Calculated properties

r2SCAN+D4+SOC gives AuIn3As2Te2 [P-4m2] (at 2 GPa) a cell volume per atom of 29 Å^3/atom.
HSE gives YScIrZn intermetallic [F-43m] a computed band-gap energy of 0.0 eV.
HSE predicts that titanium trialuminide [I4/mmm] (lattice fixed to that of CrAl3) has a computed band-gap energy of 0.0 eV. When unstrained TiAl3 (phase not stated) is measured, the band gap is 0 eV (metallic, no gap).
HSE predicts that the cobalt palladium silicide Co3PdSi4 [R3] has a D(E) averaged from about 0.2 eV below to about 0.2 eV above EF of 0.314 states/eV per atom.
r²SCAN gives the potassium lithium magnesium telluride KLiMgTe2 [I-4m2] a hole conductivity effective mass (directional harmonic mean) of 0.719 mₑ.
DFT-LDA gives BiPTe2I2 [Pm] a cell volume per atom of 33 Å^3/atom.
GGA-PBEsol gives RbLiCdO2 [P3m1] a cell volume per atom of 15 Å^3/atom.
SCAN+rVV10 predicts that iron tetrachloride [Cmmm] has a computed band-gap energy of 0.0 eV.